DFT results

r2SCAN run on B4FeLi (#55), no spin finished: formation energy = -0.1 eV per atom